Simulation summary

Formula & Symmetry & Functional & Remark & Enthalpy of formation [eV atom⁻¹] & observed \\
\hline
TlAgPtF6 & P312 & HSE06 hybrid DFT & doubtful: it includes the strain energy of another functional's geometry & -1.57 & - \\
Sn$_8$IrNi & C222, no. 21 & LAK & doubtful: it includes the strain energy of another functional's geometry & 0.08 & - \\
LaMg$_2$Eu & Fm$\bar{3}$m, no. 225 & HSE06 hybrid DFT & doubtful: it includes the strain energy of another functional's geometry & -0.10 & - \\
W$_5$Mo$_2$ & R$\bar{3}$m, no. 166 & PET-MAD-S 1.6 (machine-learned potential) & - & 0.00 & - \\
GeAs$_4$STe$_6$ & P$\bar{3}$m1, no. 164 & rev-vdW-DF2 & - & -0.05 & - \\
Ni$_2$CeMgP$_2$ & P$\bar{3}$m1, no. 164 & DFT-LDA & - & -0.96 & - \\
LiPdPt$_2$Sc$_4$ & R$\bar{3}$m, no. 166 & PET-OMat-S (machine-learned potential) & - & -0.92 & - \\
Ge$_5$Si$_{10}$C & P3m1, no. 156 & vdW-DF2 & doubtful: it includes the strain energy of another functional's geometry & 0.21 & - \\
InAl$_3$Zn$_4$La$_4$ & Pm, no. 6 & N12 & doubtful: it includes the strain energy of another functional's geometry & -0.47 & - \\
Ni2B & I4/mcm & SevenNet-0 (machine-learned potential) & - & -0.31 & formation enthalpy = -63.8 kJ/mol (tetragonal, 298 K) \\
RhCu4Al5 & C2/m & r2SCAN meta-GGA & - & -0.39 & - \\
Mn$_6$CrV$_5$ & Immm, no. 71 & DFT (PBEsol) & - & -0.26 & - \\
VTi$_3$C$_3$N & R3m, no. 160 & HSE06 hybrid DFT & doubtful: it includes the strain energy of another functional's geometry & -1.15 & - \\
ZrTiV3Pt & R3m & HSE06 hybrid DFT & - & -0.44 & - \\
Sr8AuN4 & R-3m & DFT (PBEsol) & - & -0.65 & - \\
HgBaNaSb & F$\bar{4}$3m, no. 216 & DFT (PBEsol) & - & -0.68 & - \\
Sr4Mg4SnSb3 & Pm & PET-OMAD-S (machine-learned potential) & - & -0.67 & - \\
AlGa$_2$PAs$_2$ & P3m1, no. 156 & DFT-LDA & doubtful: it includes the strain energy of another functional's geometry & -0.41 & - \\
ZrTiAs2Se2 & C2/m & vdW-DF-cx & doubtful: it includes the strain energy of another functional's geometry & -1.09 & - \\
BiSnInMg & P4mm, no. 99 & DFT (PBEsol) & - & -0.07 & - \\
Ga$_3$In$_2$P$_4$Sb & R3m, no. 160 & PBEsol+D3 & doubtful: it includes the strain energy of another functional's geometry & -0.21 & - \\
NbIrCoCu & F-43m & DFT (PBEsol) & - & -0.18 & - \\
NiPtRu$_4$ & P3m1, no. 156 & r²SCAN+rVV10 & - & 0.09 & - \\
Hf2CoAl3 & P63/mmc & r2SCAN meta-GGA & - & -0.53 & - \\
Cu$_2$YbBaSe$_2$F$_2$ & P4mm, no. 99 & DFT (PBEsol) & - & -2.14 & - \\
IrSb & P63mc & RPA@r²SCAN & - & 0.32 & - \\
Al$_3$Ga$_3$In$_2$Sb$_8$ & P3m1, no. 156 & r2SCAN meta-GGA & - & -0.22 & - \\
Zn$_2$MgCl$_6$ & C2/m, no. 12 & rVV10 & - & -1.55 & - \\
AuBa$_2$O$_2$Br & R$\bar{3}$m, no. 166 & BEEF-vdW & - & -2.17 & - \\
HfSi5N8 & I-4 & RPA@r²SCAN & doubtful: it includes the strain energy of another functional's geometry & -1.06 & - \\
Co$_2$Cr & Pnma, no. 62 & HSE06 hybrid DFT & - & 1.01 & - \\
WTa$_2$S$_4$Se$_2$ & P3m1, no. 156 & vdW-DF3-opt2 & - & -0.99 & - \\